DFT results

Within DFT-PBEsol, In5NSb4 (Cmmm) is found to have an E_f of 0.22 eV per atom. NbMoS2Se2 (R3m) was studied in r2SCAN+D3(BJ), where its E_f equals -1.00 eV per atom. Ta6PdPt (Pm-3) (-1.6% uniaxial strain along [111]) was studied in DFT-PBEsol, where its mean atomic volume equals 16.9 Å3/atom. C4Br4S3 (P-1) ((010)-plane biaxial strain: -0.75%) was studied in r2SCAN+D3(BJ) (remark: doubtful), where its hole eff. mass (directional harmonic avg.) equals 2.984 m_0. Within DFT-r2SCAN, Hf3TaSiGe (Ama2) is found to have a mean atomic volume of 18.1 Å3/atom. Within vdW-DF2, ZrCoGa2 (Cmcm) is found to have a calculated E_gap of 0.00 eV. Ca3NiN2O (P4/mmm) was studied in DFT-r2SCAN (remark: not the ground state), where its total magnetic moment per atom equals 0.29 Bohr magnetons per atom. Y2VNiO6 (R-3) was studied in DFT-r2SCAN (remark: doubtful), where its calculated E_gap equals 0.00 eV. CdI2-type ZrTe2 (under uniaxial strain of +1.6% in the [1-100] direction, other dimensions fixed) was studied in DFT (LDA), where its calculated E_gap equals 0.00 eV. Within PET-OMat-S (machine-learned potential), AgAl3As2Se2 (P-4m2) is found to have a mean atomic volume of 24.5 Å3/atom. Li2Si3O7 (Pbcm) (-0.8% axial strain in the [100] direction) was studied in DFT-HSE06, where its longest O bond length in the first coordination shell equals 1.657 angstrom and its mean transverse normal strain equals 0.202 %. ordered Zr0.5Ti0.5Si0.75Ge0.25Te (Pm) was studied in PET-MAD-S 1.6 (machine-learned potential) (remark: doubtful: it relaxed to a cell whose proportions differ from the given one's by over 8%), where its bulk modulus equals 38 GPa. Pd7Al (P-1) was studied in DFT-r2SCAN, where its E_f equals -0.34 eV per atom. CoWF6 (R-3) was studied in DFT-r2SCAN, where its E_f equals -2.45 eV per atom. C36H30O6 (P-1) was studied in HSE06+D3, where its calculated E_gap equals 1.78 eV. Within vdW-DF2, CrRhPtPd (P4mm) ((100)-plane biaxial strain: +3%) is found to have a calculated E_gap of 0.00 eV. Within SevenNet-l3i5+D3(BJ) (machine-learned potential), Cs2PdTe2 (Immm) is found to have a mean atomic volume of 37.6 Å3/atom. Within mBJ, Ca2Ta2O7 (Fd-3m) ((001)-plane biaxial strain: +2%) is found to have a calculated Eg (direct) of 3.143 eV. ordered Na0.5Li0.5SnCl3 (R3) was studied in MACE-MPA-0 (machine-learned potential), where its lowest optical-branch frequency at the BZ center (negative for an imaginary mode) equals 45.77 1/cm. Y2NbVO8 (I-4m2) (-0.5% biaxial strain in the (110) plane) was studied in DFT-HSE06, where its calculated E_gap equals 5.05 eV. Ti4CoCu (P4/mmm) ((110)-plane biaxial strain: +1%) was studied in r2SCAN+SOC, where its near-Fermi-level density of states (DOS, window half-width ≈ 0.2 eV) equals 0.570 states/eV per atom, its maximum spin magnetic moment on a single atom equals 1.095 Bohr magnetons and its largest orbital moment magnitude on any atom equals 0.034 Bohr magnetons. Within MS-B86bl, Co3Ga2Al (I4/mmm) (ordered, space group I4/mmm, 56% unlike pairs) is found to have a near-Fermi-level density of states (DOS, window half-width ≈ 0.4 eV) of 0.555 states/eV per atom. Ca3SnF2 (Cmcm) (at a pressure of 1 GPa) was studied in SG4 (remark: doubtful), where its hole eff. mass (directional harmonic avg.) equals 1.715 m_0. cristobalite-like GeSe2 (I-42d) was studied in DFT-PBEsol (remark: without LO-TO splitting), where its highest Γ-point phonon frequency equals 290 1/cm. Within DFT-r2SCAN, FeCu12In3 (P4/mmm) (+4.5% axial strain in the [100] direction) is found to have a near-Fermi-level density of states (DOS, window half-width ≈ 0.4 eV) of 0.370 states/eV per atom, a spin polarization P close to the Fermi level of -26.78 %, a maximum spin magnetic moment on a single atom of 3.033 Bohr magnetons and a uniaxial stress σ (positive in tension) of 1.965 GPa. AuAgIn2 (P3m1) was studied in DFT-r2SCAN, where its near-Fermi-level density of states (DOS, window half-width ≈ 0.2 eV) equals 0.391 states/eV per atom. LaMnSi2 (Cmcm) was studied in PBEsol+DMFT, where its maximum dynamically screened moment of a d shell in the paramagnetic state equals 2.001 Bohr magnetons and its maximum equal-time d-shell moment equals 2.655 Bohr magnetons. Within HSEsol, Mg3Ga2O6 (R3m) is found to have an electron effective mass m* of 0.31 m_0. Within DFT (LDA), a two-dimensional (2D) nanosheet of CoCrS2Br2 is found to have a maximum spin magnetic moment on a single atom of 2.626 Bohr magnetons. Within MACE-MPA-0 (machine-learned potential), Co4Cu3 (I4/mmm) (on the lattice of Co4Pt3) is found to have a bulk modulus of 75 GPa. Within DFT-r2SCAN, Hf4ZrBN4 (I4/m) is found to have a near-Fermi-level density of states (DOS, window half-width ≈ 0.2 eV) of 0.234 states/eV per atom. Ni6RhCo (P4/mmm) was studied in WC (remark: doubtful: it includes the strain energy of another functional's geometry), where its E_f equals 0.03 eV per atom.